DFT results

With ωB97M-V without VV10//ωB97X-D3(BJ), we obtain for gaseous GeCl3(hfac) (name: trichloro(hexafluoroacetylacetonato)germane) (remark: not checked against measurements) an α_iso (static, electronic) of 20.9 Å³. With ωB97M-V without VV10//ωB97X-D3(BJ), we obtain for gaseous Pt(MeCp)HMe2 (name: hydridodimethyl(methylcyclopentadienyl)platinum) (remark: not checked against measurements) an α_iso (static, electronic) of 19.6 Å³. With ωB97M-V without VV10//ωB97X-D3(BJ), we obtain for gaseous ScCp2(SiH3) (name: bis(cyclopentadienyl)(silyl)scandium) (remark: not checked against measurements) an α_iso (static, electronic) of 25.1 Å³. With ωB97M-V without VV10//ωB97X-D3(BJ), we obtain for gaseous AsMe2(NEtMe) (name: (ethylmethylamino)dimethylarsine) (remark: not checked against measurements) an α_iso (static, electronic) of 15.6 Å³.